DFT results

When a freestanding sheet of orthorhombic CuGeO<sub>3</sub> (Pmma, orthorhombic) (2 layers) is calculated with HSE06+D3(BJ) (remark: not the ground state), the CBM depth below vacuum is 4.71 eV.
When the (11-20) surface of PtPd2Te3Se3 (P3m1) (5.9 Å film) is calculated with DFT (r2SCAN), the density of states within about 0.2 eV of the Fermi energy is 0.319 states/eV per atom.
We ran B1WC on cubic AgCaH<sub>6</sub>Rh (F-43m, cubic) and found that its calculated largest eigenvalue gap in the neighborhood of the Fermi level is 3.300 eV and its calculated energy gap between occupied and unoccupied states is 3.300 eV.
When a (100)-oriented surface of tetragonal Bi<sub>2</sub>CoLa<sub>4</sub> (I4/mmm, tetragonal) (7.4 Å film) is calculated with SOGGA, the workfunction is 2.95 eV.
We ran optPBE-vdW on a (10-10)-oriented surface of zeta′-Au<sub>5</sub>Sn (8.8 Å film) and found that its workfunction is 4.95 eV.
We ran vdW-DF3-opt1 on monoclinic ordered Ge<sub>2</sub>Sn<sub>1.5</sub>Si<sub>1.5</sub>C<sub>3</sub> (Cm, monoclinic) (remark: doubtful: it includes the strain energy of another functional's geometry) and found that its mixing energy relative to Ge<sub>2</sub>Si<sub>3</sub>C<sub>3</sub> and Ge<sub>2</sub>Sn<sub>3</sub>C<sub>3</sub> in the Pm structure is 29.41 meV per atom.
When the (11-20) surface of Sc4Au2AgGa (R-3m) (7.1 Å film) is calculated with DFT-PBEsol, the density of states within about 0.2 eV of the Fermi energy is 0.857 states/eV per atom.
When a substitutional Mo impurity at the Hf site in orthorhombic ordered Hf<sub>0.5</sub>Zr<sub>1.5</sub>N (Cmmm, orthorhombic) (1 in 4) is calculated with DFT-PBEsol, the substitution energy is 1.40 eV.
We ran optB88-vdW on a (010)-oriented surface of monoclinic ordered CdS<sub>0.6</sub>Se<sub>0.4</sub> (Cm, monoclinic) (8.4 Å film) (remark: doubtful: it includes the strain energy of another functional's geometry) and found that its surface energy γ is 0.52 J/m^2.
We ran r²SCAN+D3(BJ) on a substitutional La impurity at the Nb site in ferroelectric LiNbO<sub>3</sub> (1 in 8) and found that its total magnetization of the cell is 2 Bohr magnetons and its maximum local spin moment is 0.586 Bohr magnetons.
We ran hybrid DFT (HSE06) on orthorhombic Ba<sub>2</sub>MgP<sub>2</sub> (Cmc2<sub>1</sub>, orthorhombic) and found that its average volume per atom is 30.4 A^3/atom.
When tetragonal Cd<sub>2</sub>InNaS<sub>4</sub> (I-42m, tetragonal) is calculated with DFT (r2SCAN), the unit-cell parameter a is 6.070 Å and the unit-cell edge length c is 11.29 Å.
When a substitutional Mo impurity at the Fe site (site 2 of 4) in monoclinic B<sub>8</sub>Co<sub>3</sub>Fe<sub>5</sub> (Cm, monoclinic) (1 in 10) is calculated with DFT-PBEsol, the unit-cell parameter a is 10.63 Å, the b lattice parameter is 5.948 Å, the unit-cell edge length c is 3.974 Å, the average distance from the dopant site to its 7 nearest neighbors is 2.212 Å and the volumetric strain based on volume per atom is 2.776 %.
When a (001)-oriented film of Au<sub>2</sub>Cu (about 11 Å thick, with Ag for the outermost Au) is calculated with DFT (LDA) (remark: doubtful), the density of states within about 0.2 eV of the Fermi energy is 0.296 states/eV per atom.
We ran DFT-PBEsol on monoclinic As<sub>2</sub>GaIn<sub>5</sub>N<sub>3</sub>P (Cm, monoclinic) and found that its formation energy per atom is 0.02 eV atom⁻¹.
We ran hybrid DFT (HSE06) on a (010)-oriented surface of orthorhombic Ga<sub>4</sub>ScZr (Imm2, orthorhombic) (13.1 Å film) and found that its density of states within about 0.2 eV of the Fermi energy is 0.408 states/eV per atom.
We ran PET-MAD-S 1.6 (machine-learned potential) on orthorhombic ordered Mg<sub>0.5</sub>Zn<sub>0.5</sub>Se (Pmc2<sub>1</sub>, orthorhombic) and found that its formation energy per atom is -1.16 eV atom⁻¹.
When trigonal S<sub>8</sub>TiVZr<sub>2</sub> (P-3m1, trigonal) is calculated with r²SCANh, the maximum local spin moment is 1.392 Bohr magnetons.
We ran EAM (force field) on a (11-20)-oriented surface of rhombohedral Ag<sub>4</sub>Al<sub>3</sub> (R-3m, rhombohedral) (5.8 Å film) and found that its surface energy γ is 1.07 J/m^2.
We ran hybrid DFT (HSE06) on trigonal ordered Cd<sub>0.5</sub>Hg<sub>0.5</sub>S<sub>0.5</sub>Se<sub>0.5</sub> (P3m1, trigonal) and found that its calculated band gap E<sub>g</sub> is 0.76 eV.
We ran DFT-PBEsol on tetragonal Cu<sub>4</sub>Ni<sub>4</sub>Ru (I4/mmm, tetragonal) and found that its magnetization M is 0.37 μB/atom.
When a substitutional Hf impurity at the Zr site in trigonal C<sub>2</sub>NZr<sub>6</sub> (P-31m, trigonal) (1 in 18) is calculated with DFT (r2SCAN) (remark: doubtful: the cells may differ in a second way, such as a distortion that only some of them made, so their differences needn't come from the stated change), the unit-cell parameter a is 5.744 Å.
When a substitutional Cl impurity at the N site (next to 3 Mo and 3 Ru) in trigonal CrMo<sub>2</sub>N<sub>4</sub>Ru (P-3m1, trigonal) (1 in 16) is calculated with hybrid DFT (HSE06), the density of states within about 0.4 eV of the Fermi energy is 0.266 states/eV per atom, the spin polarization near the Fermi level is -12.90 %, the total magnetization of the cell is 5.604 Bohr magnetons and the maximum local spin moment is 2.716 Bohr magnetons.
When Pb substituting for Al (next to 8 Al and 4 W) in W2RuAl5 (P4/mmm) (1 in 20) is calculated with DFT (r2SCAN), the density of states within about 0.4 eV of the Fermi energy is 0.552 states/eV per atom.